Simulation summary

| Compound | Space group | Case | Theory | Remark | Result |
|---|---|---|---|---|---|
| N2 O1 Ta1 Y1 | P4mm | - | DFT (PBEsol) | doubtful: it relaxed to a cell whose proportions differ from the given one's by over 8% | volume per atom 13 Å^3/atom |
| Al4 Ga3 Nb1 | I4/mmm | - | DFT (PBEsol) | - | ΔEf 0.0 eV atom⁻¹ |
| C4H11NO2 | P21/c | - | r2SCAN+D3(BJ) | - | lattice parameter c 10.25 Å; density ρ 1.294 g/cm³; mean NN distance 1.083 Å; conventional-cell β 123.5 degrees; shortest C–X distance (X in the first shell) 1.090 Å; longest center-to-vertex distance in the C coordination polyhedron 1.529 Å |
| As3 B5 P1 Sb1 | R3m | under biaxial strain of +3% in the (10-10) plane | HSE06 hybrid DFT | - | calculated bandgap 0.7 eV |
| Fe1 Ni6 Sn1 | P4/mmm | - | DFT (PBEsol) | - | calculated bandgap 0.0 eV |
| Hg1 S3 Se2 Zn4 | Imm2 | - | RS-DDH | - | calculated bandgap 1.9 eV |
| B1 In3 N2 P2 | P3m1 | under biaxial strain of -2.4% in the (0001) plane | DFT-LDA | - | electronic DOS in a window of about ±0.2 eV centered on the Fermi energy 0.122 states/eV per atom |
| Ag6 O8 S1 Sn1 | I41/amd | under biaxial strain of -1% in the (110) plane | r2SCAN meta-GGA | - | lattice parameter along the a axis 7.090 Å; lattice parameter c 18.39 Å; density ρ 6.653 g/cm³; mean NN distance 1.913 Å; shortest S–X distance (X in the first shell) 1.483 Å; longest center-to-vertex distance in the S coordination polyhedron 1.483 Å |